According to r2SCAN+rVV10, a Sc atom occupying an As lattice site in monoclinic As2Se3 (occupying 4e with 3 Se neighbours at an average 2.42 Å) has a Bader charge of the Sc atom in charge state +2 of 1.77 e, a Bader charge of the Sc atom in charge state 0 of 1.76 e and a Bader charge of the Sc atom in charge state -1 of 1.77 e.
According to r2SCAN+rVV10, a neutral Sc atom on Ga's site in clean GaN(11-20) surface (1.14 nm² surface cell) has a net Bader charge on the Sc atom in the outermost atomic layer of 1.88 e, a net Bader charge on the Sc atom in the second atomic layer of 1.90 e, a QTAIM charge of the Sc atom in the third atomic layer of 1.90 e, a net Bader charge of the scandium atom in the fourth atomic layer of 1.90 e and a q(Sc), Bader, 5th atomic layer of 1.90 e.
At the r2SCAN+rVV10 level, a Sc atom occupying a Mg lattice site in Mg3CdTe4 (space group P-43m, cubic) (chemically ordered alloy) shows a Bader charge of the Sc atom in charge state +1 of 1.71 e.
At the r2SCAN+rVV10 level, a top Sc atom (originally bonded to 5 O) carrying 3 Me2amd (the surface has 3 H on its O atoms; Me2amd = N,N'-dimethylacetamidinate) on bare bixbyite Sc2O3(111) (1.67 nm² cell) (remark: a state may be metastable) shows a q_Bader(Sc) of 2.09 e, a total Bader charge on the ligands of -2.17 e, an outward atomic displacement of Sc of 1.80 Å, a shortest scandium–surface bond length of 1.98 Å and a Nb(Sc–surface), remaining of 2.